Computed values

crystal & case & functional & remark & initial-state O 1s core-level binding energy shift relative to the O average in the defect-free film [eV] & initial-state contribution to the O 1s binding energy shift, referenced to the same atom with no defect present [eV] \\
\hline
amorphous InGaZnO$_4$ & O atom (bonded to 1 In and 2 Zn; to 1 In and 3 Zn without the defect; 2.36 Å from the defect) at an O vacancy (charge +2; the missing O was bonded to 1 Ga and 3 Zn; nearest metals Zn at 2.1 Å, Zn at 2.1 Å, Ga at 2.1 Å, Zn at 2.3 Å and Ga at 3.1 Å) & r2SCAN & not checked against measurements; a learned potential made the glass; without the cell's charged background, about 0.2 eV higher per unit of positive charge; with the core hole its sign may differ & -0.68 & -0.06 \\